NiCl/NiAl(110) adsorption system (Al/Ni-terminated, 12.8 Al/nm² preadsorbed), 0.94 nm² cell | r²SCAN+rVV10//rev-vdW-DF2 (remark: the same calculation in rev-vdW-DF2 missed its lab check on clean surfaces) | ΔEf (vs. Ni(s), HCl(g), H2(g)) -1.48 eV | change in E_ads with respect to the pristine surface (positive = less strongly bound) -1.08 eV
W–(cyclic CCHCHCHCHCH) fragment on the W(110) surface | optB88-vdW//rev-vdW-DF2 (remark: the same calculation in rev-vdW-DF2 missed its lab check; an adsorbate's ring lies on the surface, and has nearly left its metal) | ΔEf (vs. W(s), CH4(g), H2(g)) 5.47 eV
O_i near the a-HfO2/a-In2O3 interface, 5.0 Å into the amorphous In2O3 from interface 2, bonded to 2 In + 1 O at charge +2, bonded to 3 In at charge -2, Fermi level at the VBM of amorphous In2O3, against O2 molecules | r2SCAN (remark: one site in one model; includes a wider rearrangement of the stack; the defect moves or rebonds away from this site; not converged with the cell's size; not checked against measurements) | defect formation energy in charge state 0 0.65 eV
atomic O on the (110) facet of CoAl terminated by both Al and Co, precovered with 3.3 Al(CH3) per square nanometre, 0.91 nm² cell | rev-vdW-DF2 (remark: this method missed its lab check on clean surfaces; the program warned about an electronic state) | formation energy ΔEf with respect to gaseous H2O and H2 -0.80 eV | change in E_ads with respect to the pristine surface (positive = less strongly bound) -0.03 eV
a-In-Ga-O (In:Ga = 2:1) containing an Cl_i defect, at a site where it rests at charge -1 as a chloride ion, with Cl bonded to In at 2.49 Å, In at 2.86 Å, Fermi level at the conduction band minimum, against ½Cl2 | HSE06 (relaxed in HSE06) (remark: a learned potential made the glass; not checked against measurements; one site in one model; the glass itself moved as HSE06 relaxed it) | formation energy in charge state -1 -0.45 eV
an O vacancy near the interface of amorphous Al2O3 on ZnO(11-20), 4.2 Å into the amorphous Al2O3 from interface 2, at a site bonded to 3 Al, Fermi level at the VBM of ZnO, against O2 molecules | HISS (remark: one site in one model; not checked against measurements) | defect formation energy in charge state +1 3.89 eV | defect formation energy in charge state 0 7.18 eV
CH2NHC adsorbed on Co/Si-terminated CoSi2(110) | RPBE//rev-vdW-DF2 (remark: the same calculation in rev-vdW-DF2 missed its lab check) | formation energy referenced to gas-phase CH4, NH3 and H2 3.73 eV
an O vacancy near the interface of HfO2 on GaAs(110), 3.2 Å into the amorphous HfO2 from interface 1, the upper (110) face of GaAs against HfO2, at a site bonded to 4 Hf, Fermi level at the VBM of GaAs, against O2 molecules | r2SCAN (remark: one site in one model; a lower structure may be missing; not checked against measurements) | defect formation energy in charge state +2 6.19 eV
adsorbed Al(C2H5)I on the Al-terminated ZrAl3(110) slab in the D0₂₃ structure | rev-vdW-DF2 (remark: this method missed its lab check; some starts fell apart, so it may be short-lived) | E_f (vs. Al(s), CH4(g), HI(g), H2(g)) -1.00 eV
Ir(C2H4)2Cp adsorbed on Ir(211) | rev-vdW-DF2 (remark: this method missed its lab check; an adsorbate's ring lies on the surface, and has nearly left its metal; some starts fell apart, so it may be short-lived) | formation energy (against Ir(C2H4)2Cp(g)) -4.92 eV | ΔEf (vs. Ir(s), CH4(g), H2(g)) 5.87 eV
Rh(cyclo[CCHCHCHCH]) adsorbed on Si-terminated MnP-type RhSi(011) (axes b < a < c) precovered with 15.2 Si per nm², 1.58 nm² cell | RPBE//rev-vdW-DF2 (remark: the same calculation in rev-vdW-DF2 missed its lab check on clean surfaces; the surface itself rearranges; an adsorbed state may be short-lived) | ΔEf (vs. Rh(s), CH4(g), H2(g)) 5.43 eV | change in E_ads with respect to the pristine surface (positive = less strongly bound) -1.00 eV
O interstitial in amorphous In2O3, at a site where it rests at charge 0 as a peroxide ion, with O bonded to In at 2.20 Å, In at 2.49 Å, In at 2.58 Å, In at 2.65 Å, and O bonded to In at 2.21 Å, In at 2.27 Å, In at 2.31 Å, Fermi level at the conduction band minimum, against ½O2 | HSE06 (remark: a learned potential made the glass; not checked against measurements, and a related check on crystals missed; a single hole may be bound too weakly; one site in one model; a lower form of another sort isn't counted) | formation energy in charge state -1 0.99 eV
near-interface oxygen vacancy in a-La2O3/a-SiO2, 0.1 Å into the amorphous SiO2 from interface 2, at a site bonded to 2 La + 1 Si, Fermi level at the VBM of amorphous La2O3, against O2 molecules | HSE06 (remark: one site in one model; not converged with the cell's size; not checked against measurements) | defect formation energy in charge state +1 2.56 eV | defect formation energy in charge state 0 5.18 eV
CH3C(CH3)N adspecies on the Al termination of Ni2Al3(10-11) | rev-vdW-DF2 (remark: this method missed its lab check) | formation energy referenced to gas-phase CH4, NH3 and H2 1.15 eV
interstitial N2 in amorphous Ga-Zn-O (Ga:Zn = 1:5), at a site beside a void where it rests at charge 0 as an N2 molecule, with N bonded to no metal, and N bonded to Zn at 2.44 Å, Fermi level at the conduction band minimum, against N2 gas | DD-PBE0 (remark: a learned potential made the glass; not checked against measurements; without dispersion; one site in one model) | formation energy in charge state 0 1.45 eV
an O vacancy near the interface of Al2SiO5 on GaN(0001), 2.6 Å into the amorphous Al2SiO5 from interface 1, the Ga face, (0001), of GaN against Al2SiO5, at a site bonded to 2 Si, Fermi level at the VBM of GaN, against O2 molecules | r2SCAN (remark: one site in one model; includes a wider rearrangement of the stack; not converged with the cell's size; a lower structure may be missing; not checked against measurements) | defect formation energy in charge state +2 2.07 eV
germanium vacancy close to the Ge(001)/Al2O3 interface, 7.6 Å into the Ge from interface 1, the upper (001) face of Ge against Al2O3, at a site bonded to 4 Ge, Fermi level at the VBM of Ge, against Ge | HISS (remark: one site in one model; not converged with the cell's size; not checked against measurements) | defect formation energy in charge state 0 3.54 eV | defect formation energy in charge state -1 3.69 eV | defect formation energy in charge state -2 4.03 eV
CHCCHCHCHC on a NiSi(010) surface terminated by both Ni and Si atoms (indexed with b < a < c) | rev-vdW-DF2 (remark: this method missed its lab check; the surface itself rearranges) | formation energy ΔEf with respect to gaseous CH4 and H2 6.01 eV
H at an interstitial site near the interface between the WS2 monolayer and its amorphous HfO2 overlayer, 5.6 Å into the amorphous HfO2 from interface 2, bonded to 1 O at charge +1, bonded to 3 Hf at charge -1, Fermi level at the VBM of monolayer WS2, against H2 molecules | HSE06+D3(BJ) (remark: one site in one model; its depth differs with its charge; not checked against measurements) | defect formation energy in charge state +1 -2.21 eV
CH2 adsorbed on Si-terminated NiSi2(111) precovered with 15.6 Si per nm², 1.15 nm² cell | rev-vdW-DF2 (remark: this method missed its lab check on clean surfaces; the surface itself rearranges; an adsorbed state may be short-lived) | formation energy ΔEf with respect to gaseous CH4 and H2 0.97 eV | change in E_ads with respect to the pristine surface (positive = less strongly bound) -0.09 eV
Ge on Si's site near the interface of pseudomorphic Si0.5Ge0.5 on Si(001), 3.4 Å into the Si from interface 1, at a site bonded to 4 Si, Fermi level at the VBM of Si0.5Ge0.5, against Ge and Si | r2SCAN (remark: one site in one model; not checked against measurements) | defect formation energy in charge state 0 0.03 eV
TiC (space group Fm-3m, No. 225), neutral titanium vacancy defect (Vac_Ti) | r2SCAN (remark: not checked against measurements; the vacancy reconstructs) | E_form vs. elemental bulk Ti 6.41 eV
N on O's site near the interface of monoclinic HfO2(001) on amorphous SiO2, 0.5 Å into the monoclinic HfO2 from interface 2, at a site bonded to 2 Hf + 1 Si, Fermi level at the VBM of monoclinic HfO2, against N2 molecules and O2 molecules | r2SCAN (remark: one site in one model; not checked against measurements) | defect formation energy in charge state +2 4.58 eV | defect formation energy in charge state +1 4.88 eV | defect formation energy in charge state 0 4.98 eV | defect formation energy in charge state -1 6.44 eV
TiCpCl adsorbed on Si/Ti-terminated C54-TiSi2(131) (axes a < b < c) | r²SCAN+rVV10//rev-vdW-DF2 (remark: the same calculation in rev-vdW-DF2 missed its lab check) | E_f (vs. Ti(s), CH4(g), HCl(g), H2(g)) 1.03 eV